Calculated properties

α-cristobalite SiO2(101) surface with 4.9 single silanol groups per nm², C atom (in a molecule with no bond to the surface; bonded to H and 2 C; one of 5 alike) of intact adsorbed benzaldehyde, coverage 0.61 per nm² / HSE06 ΔSCF on r2SCAN+rVV10 geometries (remark: not checked against measurements) / core-level C 1s binding-energy shift (relative to C bonded to H and 2 C in gaseous benzaldehyde, 1.38 and 1.40 Å from its heavy neighbours) -0.07 eV